First-principles data

1. Ge2BiGaSe5 (Cm): DFT (PBEsol) mean distance from the Ga site to its 6 nearest neighbours 2.792 Å